r2SCAN meta-GGA run on RbTlCu2I4 (I222) finished: E_f = -0.8 eV atom⁻¹
HSE06 hybrid DFT run on Pb5Se4Te (No. 12) finished: E_f = -0.6 eV atom⁻¹